According to r2SCAN+rVV10, cubic Sc4CoPd3Bi4 [P-43m] has a shear modulus of 43 GPa and a Young's modulus of 113 GPa.
At the r2SCAN+rVV10 level, orthorhombic ScNiAs [Pnma] shows a shear modulus of 78 GPa and a Young's modulus of 199 GPa.
At the r2SCAN+rVV10 level, tetragonal Be4P2S [I-4m2] shows a shear modulus of 78 GPa and a Young's modulus of 184 GPa.
According to r²SCAN, orthorhombic Ti4GeSi7 [I212121] has a shear modulus of 118 GPa and a Young's modulus of 279 GPa.
According to SCAN, tetragonal Li9Be2As2O2Cl3 [I4/mmm] has a shear modulus of 36 GPa and a Young's modulus of 86 GPa.
At the r²SCAN level, triclinic Zn6Fe10S21 [P1] shows a shear modulus of 21 GPa and a Young's modulus of 52 GPa.
At the r²SCAN level, tetragonal Zn3MnFe8S16 [P-421c] shows a shear modulus of 21 GPa and a Young's modulus of 54 GPa.
According to r²SCAN, NbMnGe [P-62m] has a shear modulus of 90 GPa and a Young's modulus of 226 GPa.
According to r²SCAN, hexagonal Ti3Mn3Ge2Si [P-62m] has a shear modulus of 83 GPa and a Young's modulus of 202 GPa.
According to r²SCAN, cubic Cr [Im-3m] has a shear modulus of 122 GPa and a Young's modulus of 266 GPa. In experiments on it, the shear modulus is 115.4 GPa and the Young's modulus is 279 GPa (300 K, bulk).
According to r2SCAN+rVV10, orthorhombic CrO2 [Pmmn] has a shear modulus of 61 GPa and a Young's modulus of 148 GPa.
At the r²SCAN level, hexagonal K3OsNb2O9 [P63/mmc] shows a shear modulus of 94 GPa and a Young's modulus of 230 GPa.
At the r²SCAN level, La4Fe6O15 [Cm] shows a shear modulus of 44 GPa and a Young's modulus of 117 GPa.
According to r²SCAN, AlB2-type ZrB2 has a shear modulus of 238 GPa and a Young's modulus of 538 GPa. Experiment gives it a shear modulus of 220 GPa (ceramic, >95% dense) and a Young's modulus of 500 GPa (ceramic, 298 K, hot-pressed, transverse direction, some anisotropy, pulse-echo).
At the r2SCAN+U level, KCuFeO2F2 [P4/nmm] shows a shear modulus of 32 GPa and a Young's modulus of 84 GPa.
At the r2SCAN+rVV10 level, monoclinic Ag2HgSiTeS3 [Cm] shows a shear modulus of 15 GPa and a Young's modulus of 42 GPa.
At the r²SCAN level, orthorhombic InAl2As3 [Imm2] shows a shear modulus of 39 GPa and a Young's modulus of 99 GPa.
According to r2SCAN+rVV10, tetragonal Zn3Fe2In4Te12 [I-42m] has a shear modulus of 17 GPa and a Young's modulus of 43 GPa.
According to r²SCAN, monoclinic LiAlB4C4 [C2/m] has a shear modulus of 110 GPa and a Young's modulus of 263 GPa.
At the r²SCAN level, rhombohedral Mn3CoIr24 [R-3m] shows a shear modulus of 202 GPa and a Young's modulus of 502 GPa.
At the r²SCAN level, Tm5ZrMnCo9Si2 [P3m1] shows a shear modulus of 61 GPa and a Young's modulus of 157 GPa.
According to r2SCAN+rVV10, triclinic TiMo6Se8 [P-1] has a shear modulus of 39 GPa and a Young's modulus of 99 GPa.
According to r²SCAN, orthorhombic Sr12Co4MnGa6IrAs6O18 [C222] has a shear modulus of 59 GPa and a Young's modulus of 148 GPa.
According to r²SCAN, LaF3 [Pnma] has a shear modulus of 43 GPa and a Young's modulus of 112 GPa. In experiments on LaF3 (P-3c1), the shear modulus is 46 GPa and the Young's modulus is 120 GPa.